1. AlN (aluminum nitride) in #216, shear displacement of 1/2[1-10] across the (111) slip plane, slip between the closely spaced atomic planes (glide set): LDA on r²SCAN geometries (remark: not checked against measurements) γ$_{usf}$ with in-plane atomic positions held fixed and relaxation along the plane normal 8527 mJ/m²
2. ZnS (zinc sulfide) in #216, shear displacement of 1/2[1-10] across the (111) slip plane, shuffle set, free-electron concentration of 2×10²⁰ cm⁻³: PBEsol on r²SCAN geometries (remark: not checked against measurements) γ$_{us}$ (normal and lateral relaxation) 798 mJ/m²
3. InP in F-43m, slip by 1/2[1-10] on (111), in the glide set: PBEsol on r²SCAN geometries (remark: not checked against measurements) γ$_{usf}$ with in-plane atomic positions held fixed and relaxation along the plane normal 3126 mJ/m²
4. SiC (silicon carbide) in #186, shear displacement of 1/3[2-1-10] across the (0001) slip plane, 4H stacking, shuffle-type plane, 10×10²⁰ conduction electrons per cubic centimetre: LDA on r²SCAN geometries (remark: not checked against measurements) γ$_{usf}$ with in-plane atomic positions held fixed and relaxation along the plane normal 3642 mJ/m²